DFT results

Task: estimate the DFT (r2SCAN) result for BiAg$_{2}$SbS$_{4}$ in Imma.
Answer: average QTAIM charge of Ag 0.50 e, average QTAIM charge of Bi 1.33 e, average QTAIM charge of Sb 1.23 e and average QTAIM charge of S -0.89 e

Task: estimate the r²SCAN+rVV10 result for Sn$_{3}$MgTe$_{4}$ in P4/mmm.
Answer: average QTAIM charge of Mg 1.62 e, average QTAIM charge of Sn 0.69 e and average QTAIM charge of Te -0.93 e

Q: What does DFT (r2SCAN) give for FrCuF3 in P4/mbm?
A: The average QTAIM charge of Fr is 0.94 e, the average QTAIM charge of Cu is 1.35 e and the average QTAIM charge of F is -0.76 e.

Q: What does r²SCAN+rVV10 give for Am$_{4}$O$_{3}$Br$_{4}$ in Pmm2?
A: The average QTAIM charge of Am is 1.73 e, the average QTAIM charge of O is -1.33 e and the average QTAIM charge of Br is -0.73 e.